Compound & Space group & Case & Theory & Remark & Substitution energy [eV] \\
\hline
L10 AuCu & P4/mmm & Be substituting for Cu, 1 in 16 & GGA-PBEsol & - & -0.09 \\
Ti$_2$TaSn & P4$_2$/mmc & Zr on the Ti site, 1 in 16 & GGA-PBEsol & - & 0.04 \\
Nb$_3$Te$_4$ & P6$_3$/m & Ca on the Nb site, 1 in 12 & rev-vdW-DF2 & doubtful: it includes the strain energy of another functional's geometry & -0.95 \\
Sc2InSe & R-3m & Sn substituting for In, 1 in 7 & MS-B86bl & doubtful: it includes the strain energy of another functional's geometry & -0.46 \\
full-Heusler MnCo$_2$Al & - & Fe on the Co site, 1 in 16 & r²SCAN & doubtful: it includes the strain energy of another functional's geometry & 1.03 \\
Sr$_3$Ir$_2$Ga$_4$ & C2/m & La on the Sr site (15-fold site), 1 in 12 & r²SCAN & - & -0.73 \\
TaMo$_4$Se$_{10}$ & P1 & W on the Mo site (site 3 of 4), 1 in 8 & DFT-LDA & doubtful: it includes the strain energy of another functional's geometry & 0.37 \\
wolframite-type ScNbO$_4$ & P2/c & Ru on the Sc site, 1 in 4 & r2SCAN+D3(BJ) & - & 8.08 \\
ZrSn3S4Se4 & C2/m & Sb substituting for S (next to 3 Sn), 1 in 8 & r2SCAN+SOC & doubtful: it includes the strain energy of another functional's geometry & 1.12 \\
Hf$_3$ZrO & Pm-3m & S on the O site, 1 in 8 & GGA-PBEsol & - & 3.04 \\
Ba2SrCaSe4 & P2/m & As substituting for Se (next to 3 Ba, 2 Ca and 1 Sr), 1 in 24 & PET-OMat-S+D3(BJ) (machine-learned potential) & - & 2.58 \\
La2Pt3HfGe4 & C222 & Si substituting for Ge (site 1 of 3), 1 in 12 & GGA-PBEsol & - & -0.43 \\
Fe3O4 & Amm2 & Zr substituting for Fe (site 1 of 2), 1 in 18 & GGA-PBEsol & doubtful: it relaxed to a cell whose proportions differ from the given one's by over 8% & -6.20 \\
Al$_7$P$_2$As$_3$Sb$_2$ & R3m & C on the P site (site 2 of 2), 1 in 8 & DFT-LDA & doubtful: it includes the strain energy of another functional's geometry & 2.40 \\
ordered In$_{0.75}$Al$_{0.25}$As & R-3m & Sn on the In site (site 2 of 2), 1 in 12 & r²SCAN & - & 0.12 \\
Mg$_3$Cd$_3$S$_4$Te$_2$ & Cm & Li on the Mg site (site 1 of 3), 1 in 9 & r²SCAN & doubtful & 0.94 \\